First-principles data

- TiCrCo2 (P4/mmm), neutral Co-on-Cr antisite defect (CoCr), 32-atom cell, from the pure elements: r2SCAN+rVV10 (remark: doubtful: it includes the strain energy of another functional's geometry) formation energy 0.33 eV